Calculated properties

## 4H-silicon carbide, C self-interstitial neighboring F at an interstitial site
r2SCAN results
binding energy (C_i^× + F_i′ ⇌ (C_i-F_i)′, positive = bound): 0.56 eV
binding energy (C_i′ + F_i′ ⇌ (C_i-F_i)′′, positive = bound): 0.43 eV
binding energy (C_i′′ + F_i′ ⇌ (C_i-F_i)′′′, positive = bound): 0.13 eV

## half-Heusler CaAuBi, neutral Au vacancy, Au-rich limit
r2SCAN+rVV10 results
defect formation energy (no ionic relaxation): 0.64 eV

## Mg2In2Se5 (space group P-3m1), Se vacancy, Wyck. 1a, frac. coords. 0 0 0, most defect-favoring growth limit
r2SCAN+rVV10 with HSE06 band edges results
remark: further charges may be stable
defect formation energy E^f for a mid-gap Fermi level: 0.37 eV

## Na2Sb4O7 (space group C2/c), Te dopant on a Sb site, 8f site at (0.21, 0.43, 0.28), most favorable growth conditions for the defect
r2SCAN with HSE06 band edges results
E_form at the VBM (q = +1): -0.64 eV
E_form at the VBM (q = 0): 2.59 eV
E_form at the VBM (q = -1): 5.04 eV
E_form at the VBM (q = -2): 7.79 eV
E_form at the VBM (q = -3): 10.35 eV

## Nb2O5 (space group P21/m)
r2SCAN+rVV10 results
exfoliation energy: 39.9 meV/Å²
energy cost per atom of exfoliating a layer: 72 meV/atom
ionisation energy of the monolayer: 9.68 eV
E_vac − E_CBM (monolayer): 6.35 eV

## zircon-type hafnium silicate, B dopant on a Si site neighboring a Si antisite on the Hf site
HSE06 results
remark: the host may rearrange around B_Si–Si_Hf(+2)
binding energy (B_Si^• + Si_Hf^• ⇌ (B_Si-Si_Hf)^••, positive = bound): 1.19 eV

## MgZn7O8 (space group Cm), Li on Mg's site
r2SCAN with HSE06 band edges results
remark: further charges may be stable
unpaired electron count at charge 0: 1
unpaired electron count at charge -1: 0.00

## Zr7S12 (space group P-1), (010)-oriented surface, terminated by 2 S over 2 S and 4 Zr
r2SCAN results
azimuthally averaged tensile surface stress: 0.4 N/m

## (V0.75Cr0.25)2WO6 (space group P4_2/mnm), substitutionally disordered alloy
HSE06 results
calculated band gap Eg: 2.19 eV

## BaCa5Te6 (space group C2/m), Li dopant on a Ca site, Wyckoff position 2d (0, 0.5, 0.5)
r2SCAN+rVV10 with HSE06 band edges results
remark: further charges may be stable
unpaired electron count at charge 0: 1
unpaired electron count at charge -1: 0.00

## Sr5Mo2N7 (space group P-1), S dopant on a N site, 2i site at (0.47, 0.35, 0.42)
r2SCAN with HSE06 band edges results
remark: further charges may be stable
PL FWHM (300 K, hole capture, initial charge 0): 0.48 eV

## Y7In3N2 (space group Cmmm), (110) surface, ending in half a plane of In over Y and, on the other side, ending in half a plane of In over Y and YN
r2SCAN results
mean surface energy γ: 1.20 J m-2
directionally averaged mean tensile surface stress f: 1.5 N/m

## SrMg3TiN4 (space group I4_1/a), Mg antisite on the Sr site
r2SCAN with HSE06 band edges results
ε(+/0) − Ev: 0.28 eV
Ec − ε(+/0): 3.32 eV
ε(0/-) − Ev: 3.31 eV
Ec − ε(0/-): 0.28 eV

## InNb2O6 (space group C2/m), (10-1) surface, ending in O over O and NbO
r2SCAN results
work function: 4.84 eV

## CaBiBS4 (space group C2/m)
HSE06 results
calculated monolayer energy gap: 3.08 eV

## HgRh2Se4 (space group Fd-3m)
r2SCAN results
energy above hull (E_hull): 2 meV/atom
atomisation energy per atom: 3.53 eV atom⁻¹
D_calc: 7.80 g/cm^3
heat of formation with spin-orbit effects included: -0.471 eV atom⁻¹